DFT results

formula & space group & functional & a [Å] & unit-cell parameter c [Å] & crystallographic density D$_x$ [g cm⁻³] & mean NN distance [Å] \\
\hline
Ti$_2$NP & R$\bar{3}$m, No. 166 & PBE & 3.181 & 16.99 & 4.706 & 2.236 \\